First-principles data

When a surface Ta atom (bonded to 5 N, and to F and Mo of the adsorbate; 0.2 Å below the adsorbate-free surface's top heavy atom) beside reacted MoF6 (split into F5Mo (on N and Ta) and F (on Ta)) on bare, distorted (100) surface of cubic TaN (at a coverage of 0.65/nm²) is calculated with RPBE ΔSCF on r2SCAN+rVV10 geometries (remark: its lab check passed, but had no case like this; the thin slab distorts; the surface is metastable, as it has a lower form; the slab is probably too thin, so it may be 0.4 eV off; other products may be lower), the core-level Ta 4f7/2 binding-energy shift (relative to the substrate's own line) is 0.28 eV.